Calculated properties

[B3LYP-D4/C-PCM] fourth intermediate in the aqueous cleavage of the Si-N bond of Si(NH2)3-NHBH2 (a cluster model of SiBN) by water (helped by H3PO4), 3 further explicit waters, etchant at 1 mol/L, associative path; at this point: adduct: Si-N bond distance (bond to the leaving group) = 1.834 angstrom
[ωB97M-V/SMD//B3LYP-D4] breaking of the Si-C linkage in Si(OH)2F-CH2SiH3 (model of SiC or SiCO) by two HF molecules, aqueous, 3 more waters included explicitly, 1 mol dm⁻³ etchant with its components already associated, proceeds associatively (remark: this method missed its lab check; B3LYP-D4 and ωB97M-V disagree, so the saddle may be misplaced): maximum Gibbs energy rise from the reactants or any minimum to a later transition state at 25 °C = 137.6 kJ mol⁻¹, common logarithm of the transition-state theory (TST) rate per bond per second with 1 molar pre-associated etchant at 25 °C = -11.3
[DFT (PBEsol)] amorphous HfO2 with a surface OH density of 6.7 nm⁻², band of the bend of OH bonded to two Hf (the 3rd highest in wavenumber of 6 such; 3 modes per cell), supercell cross-section 1.2 nm² (remark: not checked against measurements; one small patch, and a learned potential made the glass): per-cell infrared absorption intensity for light polarized normal to the surface = 42 km/mol
[DFT (r2SCAN)] cubic titanium nitride (Fm-3m), cleavage along a (100) plane decorated with O interstitials, areal density of O 2.79 per nm² (1 every 4 planar primitive cells), neutral cell, cut across a 2.12 Å interlayer gap, mixed Ti/N termination on each face: rigid decohesion energy at an opening of 0.25 Å = 0.238 J/m2, rigid decohesion energy at an opening of 0.45 Å = 0.582 J/m2, rigid decohesion energy at an opening of 0.5 Å = 0.672 J/m2, rigid decohesion energy at an opening of 0.65 Å = 0.942 J/m2, rigid decohesion energy at an opening of 0.9 Å = 1.346 J/m2, rigid decohesion energy at an opening of 1.4 Å = 1.919 J/m2
[DFT (r2SCAN)] wurtzite beryllium oxide, complex formed by a beryllium monovacancy and nickel at the beryllium position, at the energy minimum of the migration path (remark: a rival form or path lies close; the supercell may bias an open shell's anisotropy; not checked against measurements): minimum eigenvalue of the elastic dipole tensor P(q = -2), electron chemical potential at the VBM (positive for a defect that expands the host) = 9.5 eV, intermediate principal value of the elastic dipole tensor (positive = expansive) for charge state -2, Fermi level at the VBM = 14.1 eV, elastic dipole tensor, max. principal value (q = -2, EF at VBM, > 0 for expansion) = 25.7 eV
[r2SCAN ΔSCF on r2SCAN+rVV10 geometries] β-Si3N4(0001) with 6.0 NH2 and 6.0 NH per nm², C atom (in a molecule with no bond to the surface; bonded to 3 H and N; one of 4 alike) of intact adsorbed Hf(NEtMe)4, coverage 0.67 per nm² (remark: its lab check passed, but had no case like this): EB(C 1s) (adsorbate-free surface E_vac = 0, calibrated to one experimental line) = 289.62 eV
[hybrid DFT (HSE06)] zircon (ZrSiO4), complex formed by an oxygen monovacancy and sulfur at the oxygen position, at the energy minimum of the migration path (remark: not checked against measurements): minimum eigenvalue of the elastic dipole tensor P(q = +2), electron chemical potential at the VBM (positive for a defect that expands the host) = 4.1 eV, intermediate principal value of the elastic dipole tensor (positive = expansive) for charge state +2, Fermi level at the VBM = 12.6 eV, elastic dipole tensor, max. principal value (q = +2, EF at VBM, > 0 for expansion) = 21.6 eV
[r2SCAN+rVV10//rev-vdW-DF2] reaction Ru(PhEt)(chd)* → Ru(chd)* + PhEt* on Ru(10-15) precovered with 5.9 NH per nm², 1.69 nm² cell, PhEt: ethylbenzene, chd: 1,3-cyclohexadiene (remark: the same calculation in rev-vdW-DF2 missed its lab check on clean surfaces' barriers; the layer rearranges into a higher form than its reference, and a lower one may exist; the search may have missed a lower arrangement of the layer; the clean surface's value is doubtful): ΔETS relative to the clean surface (gas-phase reference for both) = 3.11 eV
[rev-vdW-DF2] surface reaction Mo(NH2)(PF3)2(ads) → Mo(NH2)(PF3)(ads) + PF3(ads) on Mo/N-terminated β-Mo2N(001) (remark: this method puts whole depositions too far uphill): reaction energy with each species adsorbed separately = 0.03 eV
[r2SCAN+rVV10//rev-vdW-DF2] reaction CH* → C* + H* on Al-terminated D023-ZrAl3(110) (remark: not checked against measurements): reaction energy with each species adsorbed separately = 0.78 eV
[DFT (PBEsol)] Sb-substituted TiO2 (rutile phase, 4 Sb replacing Ti, 1 Ti vacancy, 16 f.u. cell), minimum-energy arrangement found, unstressed, SG C2/m, parent rutile axes a ≤ b, single domain, T = 0 K, fixed strain (remark: the same calculation in r2SCAN+rVV10 missed its lab check; the rutile cell can't hold a distortion that may lower it; a very soft mode makes the permittivity uncertain along one axis; functionals disagree over twofold along one direction; undoped rutile TiO2 comes out much too soft): smallest eigenvalue of the static dielectric tensor = 65.6, middle eigenvalue of ε_static = 71.8, maximum static dielectric eigenvalue ε_max = 600
[PBEsol on r2SCAN geometries] cubic IrAl (Pm-3m), substitutional Ta on the Ir sublattice at an anti-phase boundary on (110), displacement vector 1/2[1-11], after lateral displacement from the ideal structure (remark: not checked against measurements; the guest's magnetic state differs between sites): segregation energy at the site closest to the fault plane (negative = bound) = -1.194 eV
[r2SCAN+rVV10] initially bare α-Al2O3(1-102), after replacing 6.6 O per nm² by 2 F each, 1.22 nm² cell (remark: a rebuilt layer, which a real surface needn't reach): modification-induced vacuum level shift, measured against the potential deep inside the slab = 2.41 eV
[r2SCAN+rVV10] HfF4(-111), reaction Hf(OCH3)3* + F* + CH3OH(g) → Hf(OCH3)4* + HF(g) at a top Hf atom (originally bonded to 6 F), 1.78 nm² cell (remark: not checked against measurements; a state may be metastable): reaction energy ΔE for taking up the ligand = 0.45 eV
[r2SCAN+rVV10] bare Ir(111) surface, O atom (in CO; bonded to C) of the adsorbed product of the step Ni(CO)4 → Ni(CO)3* + CO*, surface coverage 0.98 nm⁻² (remark: the product may have lower forms): oxygen–carbon bond length = 1.15 angstrom, height h above the top non-H atom of the adsorbate-free slab = 3.2 angstrom
[DFT (LDA)] AbC AcB-stacked antiparallel heterobilayer of MgBr2 on HfSe2, bottom-up stacking notation, uppercase anions, strained into a commensurate 1×1 cell (remark: not checked against measurements): interlayer spacing d (between the facing atomic planes) = 3.058 angstrom, potential step (top vacuum minus bottom vacuum) = 164.7 mV, in-plane rigid-layer mode frequency = 15.3 cm⁻¹, layer-breathing phonon frequency with the layers treated as rigid = 30.8 cm⁻¹